First-principles data

cubic Cu₆MgO₈ [Fm3̄m, cubic]; r2SCAN meta-GGA (remark: metallic, and in good metals electrons carry most of the heat); ratio of bulk modulus to shear modulus 3.76; longitudinal sound velocity 6.43 km/s; speed of sound (transverse waves) 2.85 km/s; average sound speed v_avg 3.22 km/s; Debye temperature T_D 417 K; glass limit of κ_lat 1.3 W/mK
Sc5ZrAs6 [C2/m]; r2SCAN meta-GGA (remark: metallic, and in good metals electrons carry most of the heat); ratio of bulk modulus to shear modulus 1.49; longitudinal sound velocity 5.98 km/s; speed of sound (transverse waves) 3.56 km/s; average sound speed v_avg 3.94 km/s; Debye temperature T_D 429 K; glass limit of κ_lat 0.98 W/mK
Sr2Sn3O8 [C2/m]; r2SCAN meta-GGA; ratio of bulk modulus to shear modulus 2.47; longitudinal sound velocity 5.59 km/s; speed of sound (transverse waves) 2.87 km/s; average sound speed v_avg 3.21 km/s; Debye temperature T_D 388 K; glass limit of κ_lat 1.0 W/mK
orthorhombic Nb₂VSi₆ [C222, orthorhombic]; r2SCAN meta-GGA (remark: metallic, and in good metals electrons carry most of the heat); ratio of bulk modulus to shear modulus 1.21; longitudinal sound velocity 8.47 km/s; speed of sound (transverse waves) 5.31 km/s; average sound speed v_avg 5.84 km/s; Debye temperature T_D 723 K; glass limit of κ_lat 1.8 W/mK
trigonal Cs₂TeO₃ (caesium tellurite) [P321, trigonal]; r2SCAN+rVV10; ratio of bulk modulus to shear modulus 2.93; longitudinal sound velocity 2.71 km/s; speed of sound (transverse waves) 1.31 km/s; average sound speed v_avg 1.47 km/s; Debye temperature T_D 149 K; glass limit of κ_lat 0.34 W/mK
LaY3N4 [P2/c]; r2SCAN meta-GGA; ratio of bulk modulus to shear modulus 1.48; longitudinal sound velocity 6.98 km/s; speed of sound (transverse waves) 4.16 km/s; average sound speed v_avg 4.60 km/s; Debye temperature T_D 548 K; glass limit of κ_lat 1.4 W/mK
Ta3V8Pt [R3m]; r2SCAN meta-GGA (remark: metallic, and in good metals electrons carry most of the heat); ratio of bulk modulus to shear modulus 2.56; longitudinal sound velocity 5.44 km/s; speed of sound (transverse waves) 2.76 km/s; average sound speed v_avg 3.09 km/s; Debye temperature T_D 377 K; glass limit of κ_lat 1.0 W/mK
monoclinic Ca₂Ir₂Sb [C2/c, monoclinic]; r2SCAN meta-GGA (remark: metallic, and in good metals electrons carry most of the heat); ratio of bulk modulus to shear modulus 2.24; longitudinal sound velocity 4.05 km/s; speed of sound (transverse waves) 2.14 km/s; average sound speed v_avg 2.39 km/s; Debye temperature T_D 254 K; glass limit of κ_lat 0.59 W/mK
hexagonal LiHoSn [P6₃mc, hexagonal]; r2SCAN meta-GGA (remark: metallic, and in good metals electrons carry most of the heat); ratio of bulk modulus to shear modulus 1.24; longitudinal sound velocity 4.15 km/s; speed of sound (transverse waves) 2.59 km/s; average sound speed v_avg 2.85 km/s; Debye temperature T_D 300 K; glass limit of κ_lat 0.65 W/mK
hexagonal CrMoSe₂S₂ [P6̄m2, hexagonal]; r2SCAN+rVV10; ratio of bulk modulus to shear modulus 1.56; longitudinal sound velocity 4.05 km/s; speed of sound (transverse waves) 2.38 km/s; average sound speed v_avg 2.64 km/s; Debye temperature T_D 295 K; glass limit of κ_lat 0.69 W/mK
tetragonal Zr₂Pd₉Cu [P4/mmm, tetragonal]; r2SCAN meta-GGA (remark: metallic, and in good metals electrons carry most of the heat); ratio of bulk modulus to shear modulus 2.68; longitudinal sound velocity 4.96 km/s; speed of sound (transverse waves) 2.48 km/s; average sound speed v_avg 2.78 km/s; Debye temperature T_D 332 K; glass limit of κ_lat 0.89 W/mK
EuTaO4 [C2/c]; r2SCAN meta-GGA; ratio of bulk modulus to shear modulus 2.10; longitudinal sound velocity 5.31 km/s; speed of sound (transverse waves) 2.87 km/s; average sound speed v_avg 3.20 km/s; Debye temperature T_D 408 K; glass limit of κ_lat 1.1 W/mK